Computed values

[MS1] Nb4TaAlMo2 (P4/mmm) (remark: doubtful: it includes the strain energy of another functional's geometry): mixing enthalpy with respect to Fm-3m Nb2AlMo and Fm-3m Nb2TaMo = -29.54 meV atom⁻¹
[r²SCAN] cubic Mo4AlTa3Nb8 (Pm-3m) (remark: doubtful): mixing enthalpy with respect to Fm-3m Nb2AlMo and Fm-3m Nb2TaMo = -21.70 meV atom⁻¹